r2SCAN+rVV10 predicts that Mg₃Zn₁₂GeF₃₂ (Cmmm, No. 65) has a volume of 11.5 Å³ per atom.

r2SCAN+rVV10 predicts that CoAsTe (P2₁3, No. 198) has a volume of 17.7 Å³ per atom.

r²SCAN gives PdZr2N3 (P21/m) a volume of 13.6 Å³ per atom.

HSE predicts that Ba3ScHfZrO8F (Amm2) has a volume of 14.6 Å³ per atom.

HSE predicts that Sr₂GeAs₂TeO₁₂ (C2/m, No. 12) has a volume of 13.0 Å³ per atom.

r2SCAN+D4 predicts that TiO(SeO₃) (Pnma, No. 62) has a volume of 13.3 Å³ per atom.

r²SCAN gives Co₃₂Si₁₅B (Pm, No. 6) a volume of 10.4 Å³ per atom.

r²SCAN gives Mn₃ZnB₄ (Pmmm, No. 47) a volume of 9.1 Å³ per atom.